Calculated properties

Task: estimate the optB86b-vdW on r²SCAN geometries result for Be diffusion via vacancies in niobium nitride in P-6m2 (on Nb's site, paired with a vacancy of Nb, rich limits set by the pure elements or spontaneous vacancies, ignoring other compounds) (remark: the same calculation in r2SCAN missed its lab check; diffusion in real samples may be far faster).
Answer: E_a for diffusion, equilibrium c_v, Nb-rich 5.26 eV and E_a for diffusion, equilibrium c_v, N-rich 2.59 eV

Task: estimate the PBEsol on r²SCAN geometries result for vanadium diffusion via vacancies in zirconium disilicide in Cmcm (on Zr's site, paired with a vacancy of Zr, axes c < a < b, rich limits set by the pure elements or spontaneous vacancies, ignoring other compounds) (remark: the same calculation in r2SCAN missed its lab check; an upper bound; diffusion in real samples may be far faster).
Answer: E_a for diffusion, equilibrium c_v, Zr-rich 8.07 eV and E_a for diffusion, equilibrium c_v, Si-rich 5.79 eV